Task: estimate the PBEsol result for ordered ZnS$_{0.5}$Se$_{0.5}$ (I-42d, #122).
Answer: calculated band gap 1.62 eV

Task: estimate the r2SCAN result for the (010) surface of TcP3 (Pnma) (6.1 Å film).
Answer: calculated band gap 0.00 eV

Q: What does HSE06 give for ordered MgSi$_{0.5}$Ge$_{0.5}$PAs (C2, #5) (remark: doubtful: two programs disagree under PBEsol)?
A: The mean electron effective mass is 0.36 electron masses.

Q: What does r2SCAN give for NpTe (Fm-3m) (remark: doubtful: the run may have ended in a false, metastable or unconverged electronic or spin state)?
A: The density of states within about 0.2 eV of the Fermi level is 2.319 states/eV per atom, the mean Fermi velocity is 1.307 10⁵ m/s, the spin polarisation near the Fermi level is 82.12 % and the largest spin moment on one atom is 4.132 μB.

Task: estimate the evGW0@PBEsol result for chalcopyrite ZnSiN$_{2}$.
Answer: calculated band gap 4.68 eV

Q: What does optB86b-vdW give for a freestanding sheet of Sn$_{2}$O$_{3}$ (R-3, #148) (1L)?
A: The ionization potential is 5.72 eV.

Q: What does HISS give for ordered Sc$_{0.25}$In$_{0.5}$Ga$_{0.25}$N(010) (Cm, #8) (6.4 Å slab)?
A: The calculated band gap is 1.29 eV.

Task: estimate the r2SCAN result for lead incorporated on the gallium sublattice ($\mathrm{Pb_{Ga}}$) (8-fold site) in Ga$_{3}$PdPt$_{4}$La$_{2}$ (C222, #21) (1 in every 9 substituted).
Answer: lattice constant a 5.838 Å, lattice constant b 5.848 Å, lattice constant c 11.56 Å, mean distance from the doped site to its 8 nearest neighbours 2.947 Å and change in volume per atom 1.623 %

Task: estimate the r2SCAN+D4 result for a neutral silver antisite on the gold site ($\mathrm{Ag_{Au}}$) (site 1 of 4) in Ag$_{3}$Au$_{7}$ (P-1, #2) (30-atom simulation cell).
Answer: density of states within about 0.4 eV of the Fermi level 0.246 states/eV per atom

Task: estimate the LDA result for Ag$_{4}$Au$_{3}$Mg$_{2}$(001) (C2/m, #12) (8.1 Å slab).
Answer: surface energy 1.72 J/m²

Q: What does DD-r2SCANH give for BiKSTe (R3m, #160)?
A: The calculated widest gap near the Fermi level is 2.229 eV and the calculated gap between filled and empty levels is 2.229 eV.

Task: estimate the AM05 result for Ni2Mo3O8 (P63mc) (remark: doubtful: it includes the strain energy of another functional's geometry).
Answer: formation energy -1.50 eV per atom